First-principles data

| Formula | Case | Theory | Remark | Thermochemical threshold E_th(0 K) [eV] |
|---|---|---|---|---|
| gas-phase dissociative ionization e⁻ + Ga(OEt)3 → Ga(OEt)2⁺ + OEt + 2 e⁻ | - | r2SCAN-D4//ωB97X-D3(BJ) | not checked against measurements; a structure keeps a stray imaginary mode | 10.46 |
| gas-phase dissociative electron attachment e⁻ + AlMe(NMe2)2 → Al(NMe2)2⁻ + CH3 | - | r2SCAN-D4//ωB97X-D3(BJ) | not checked against measurements | 2.26 |
| the gas-phase dissociative electron attachment e⁻ + ZrCl3(OPh) → ZrCl2(OPh)⁻ + Cl | - | ωB97M-V//ωB97X-D3(BJ) | not checked against measurements | 3.73 |
| dissociative electron attachment to gas-phase RuO2Br2 yielding RuOBr2⁻ + O | - | B2GP-PLYP-D3(BJ)//ωB97X-D3(BJ) | not checked against measurements | 1.51 |
| electron-impact fragmentation of Be(OH)2 gas into the positive ion Be(OH)⁺ and the negative ion OH⁻ | - | B2GP-PLYP-D3(BJ)//ωB97X-D3(BJ) | not checked against measurements | 12.35 |
| gas-phase dissociative ionization e⁻ + AlH2(OMe) → AlH(OMe)⁺ + H + 2 e⁻ | - | ωB97M-V//ωB97X-D3(BJ) | not checked against measurements | 10.35 |
| the gas-phase dissociative electron attachment e⁻ + SnMe2Cl2 → SnMeCl2⁻ + CH3 | - | B2GP-PLYP-D3(BJ)//ωB97X-D3(BJ) | not checked against measurements | -0.29 |
| gas-phase dissociative ionization e⁻ + P(NMe2) → P⁺ + NMe2 + 2 e⁻ | - | ωB97M-V//ωB97X-D3(BJ) | not checked against measurements | 13.25 |
| the gas-phase dissociative electron attachment e⁻ + SiHBr → SiBr + H⁻ | - | CCSD(T)//ωB97X-D3(BJ) | not checked against measurements | 2.35 |
| the gas-phase dissociative electron attachment e⁻ + Al(CF3)3 → Al(CF3)2 + CF3⁻ | - | B2GP-PLYP-D3(BJ)//ωB97X-D3(BJ) | not checked against measurements | 1.46 |
| the gas-phase dissociative ionization e⁻ + BCl(NH2) → BCl + NH2⁺ + 2 e⁻ | - | CCSD(T)//ωB97X-D3(BJ) | not checked against measurements | 15.02 |
| gas-phase dissociative ionization e⁻ + Ga(vinyl) → Ga + C2H3⁺ + 2 e⁻ | - | r2SCAN-D4//ωB97X-D3(BJ) | not checked against measurements | 11.61 |
| the gas-phase dissociative electron attachment e⁻ + tBuBr → CH3CBrCH3 + CH3⁻ | parent molecule: tert-butyl bromide | B2GP-PLYP-D3(BJ)//ωB97X-D3(BJ) | not checked against measurements | 3.67 |
| gas-phase DEA channel SiCl(OH)3 + e⁻ → SiCl(OH)2 + OH⁻ | - | PBE0-D3(BJ)//ωB97X-D3(BJ) | not checked against measurements | 3.94 |
| gas-phase dissociative ionization e⁻ + Fe(chd)(CO)2 → Fe(chd)(CO)⁺ + CO + 2 e⁻ | chd: 1,3-cyclohexadiene | ωB97M-V//ωB97X-D3(BJ) | not checked against measurements; a ground state's spin is unsure | 6.97 |
| gas-phase ion-pair formation e⁻ + La(iPrCp)3 → La(iPrCp)2⁺ (rearranged) + iPrCp⁻ + e⁻ | - | r2SCAN-D4//ωB97X-D3(BJ) | not checked against measurements | 6.60 |
| gas-phase dissociative ionization e⁻ + GeH2MeCl → GeHMeCl⁺ + H + 2 e⁻ | - | r2SCAN-D4//ωB97X-D3(BJ) | not checked against measurements | 10.89 |
| MnBr(g) + e⁻ → Mn(g) + Br⁻(g) | - | B2GP-PLYP-D3(BJ)//ωB97X-D3(BJ) | not checked against measurements | -0.38 |
| the gas-phase dissociative ionization e⁻ + BH(OH)2 → B(OH)2 + H⁺ + 2 e⁻ | - | PBE0-D3(BJ)//ωB97X-D3(BJ) | not checked against measurements | 17.96 |
| electron-impact fragmentation of Mg(NH2)2 gas into the positive ion Mg(NH2)⁺ and the negative ion NH2⁻ | - | ωB97M-V//ωB97X-D3(BJ) | not checked against measurements | 9.99 |
| gas-phase dissociative electron attachment e⁻ + InMe(OH2) → In(OH2) + CH3⁻ | - | r2SCAN-D4//ωB97X-D3(BJ) | not checked against measurements | 2.25 |
| gas-phase DI channel e⁻ + GaHI → 2e⁻ + GaH⁺ + I | - | ωB97M-V//ωB97X-D3(BJ) | not checked against measurements | 10.02 |
| the gas-phase dissociative ionization e⁻ + C2F3 → CF2C + F⁺ + 2 e⁻ | parent molecule: trifluorovinyl radical | r2SCAN-D4//ωB97X-D3(BJ) | not checked against measurements | 22.44 |
| gas-phase ion-pair formation e⁻ + YH(OMe)2 → Y(OMe)2⁺ + H⁻ + e⁻ | - | CCSD(T)//ωB97X-D3(BJ) | not checked against measurements | 7.71 |
| gas-phase dissociative ionization e⁻ + Ir(iPr-amd)(CO) → Ir(iPr-amd) + CO⁺ + 2 e⁻ | iPr-amd: N,N'-diisopropylacetamidinato | PBE0-D3(BJ)//ωB97X-D3(BJ) | not checked against measurements | 17.37 |
| gas-phase EI fragmentation pathway Sc(SiH3)Cl2 + e⁻ → Sc(SiH3)Cl + Cl⁺ + 2e⁻ | - | r2SCAN-D4//ωB97X-D3(BJ) | not checked against measurements | 18.39 |
| gas-phase dissociative ionization e⁻ + ZnMe(hmds) → Zn(hmds) + CH3⁺ + 2 e⁻ | hmds: bis(trimethylsilyl)amido | PBE0-D3(BJ)//ωB97X-D3(BJ) | not checked against measurements | 13.17 |
| WOCl2 + O⁻ channel of DEA to gaseous WO2Cl2 | - | CCSD(T)//ωB97X-D3(BJ) | not checked against measurements; some of this molecule's thresholds have a large triples correction; a ground state's spin is unsure | 5.71 |
| the gas-phase ion-pair formation e⁻ + SnH2(PH3) → SnH2⁻ + PH3⁺ + e⁻ | - | B2GP-PLYP-D3(BJ)//ωB97X-D3(BJ) | not checked against measurements | 9.25 |
| gas-phase dipolar dissociation e⁻ + Rh(PH3) → PH3⁺ + Rh⁻ + e⁻ | - | PBE0-D3(BJ)//ωB97X-D3(BJ) | not checked against measurements; an atom's spin-orbit lowering may be too small | 10.61 |
| the gas-phase dissociative electron attachment e⁻ + ZrOCl → ZrCl + O⁻ | - | PBE0-D3(BJ)//ωB97X-D3(BJ) | not checked against measurements; a ground state's spin is unsure | 6.27 |
| gas-phase ion-pair formation e⁻ + BEt3 → BEt2⁺ + C2H5⁻ + e⁻ | - | r2SCAN-D4//ωB97X-D3(BJ) | not checked against measurements | 10.29 |